DFT results

crystal, space group, case, method, remark, surface formation energy [J m-2]
orthorhombic LaCuS2, Pnma, "(100) surface plane, film 21.5 angstroms in thickness", DFT-HSE06, -, 0.49
Mn2Fe5Co, I4mm, "(100) surface, 9.8 Å film", DFT-r2SCAN, doubtful, 2.16